DFT results

At the DFT-r2SCAN level, In2AlP3 (P-3m1, #164) (under biaxial strain of -2% in the (0001) plane) shows a room-temperature resistivity of 51 uOhm cm. According to DFT-PBEsol, Y2Ga3Al3 (Pmmm) has a room-temperature resistivity of 13 uOhm cm. According to DFT-PBEsol, ZrTaNb (P3m1, #156) has a room-temperature resistivity of 58 uOhm cm. According to DFT-r2SCAN, Ru2Ti2CN (Pm, #6) (remark: doubtful) has a room-temperature resistivity of 132 uOhm cm.